Calculated properties

When the gas-phase dissociative ionization e⁻ + MoCl5(SMe2) → MoCl4(SMe2) + Cl⁺ + 2 e⁻ is calculated with ωB97M-V//ωB97X-D3(BJ) (remark: not checked against measurements), the minimum energy thermochemically required for the reaction at 0 K is 14.52 eV.
We ran B2GP-PLYP-D3(BJ)//ωB97X-D3(BJ) on the gas-phase DEA reaction C2H5I + e⁻ → C2H5 + I⁻ (parent molecule: iodoethane) (remark: not checked against measurements) and found that its minimum energy thermochemically required for the reaction at 0 K is -0.63 eV.
When dissociative electron attachment to gas-phase Co(O)H2 yielding Co(O)H⁻ + H is calculated with CCSD(T)//ωB97X-D3(BJ) (remark: not checked against measurements; some of this molecule's thresholds have a large triples correction; spin-contaminated; a species has a lower, rearranged form; the neutral has a lower form), the minimum energy thermochemically required for the reaction at 0 K is -0.64 eV.
When the reaction SiOCl(OH)(g) + e⁻ → SiO(OH)⁺(g) + Cl⁻(g) + e⁻ is calculated with PBE0-D3(BJ)//ωB97X-D3(BJ) (remark: not checked against measurements), the minimum energy thermochemically required for the reaction at 0 K is 10.17 eV.